Q: What does RPBE give for Cl diffusion along the coincidence interface of Ir(111) with N-terminated wurtzite AlN(000-1) (4:3 supercell match, relative rotation 30°, with the strain (1% and 1%) applied to AlN) (remark: the same calculation in r2SCAN missed its lab check; an idealized interface)?
A: The Ea along [-101], with any defect formation energy included is 1.51 eV, the Ea along [1-21], with any defect formation energy included is 1.51 eV, the minimum activation energy over directions, referenced to bulk diffusion is -1.47 eV and the lowest grain-boundary diffusion activation energy relative to bulk, including the segregation energy is -4.08 eV.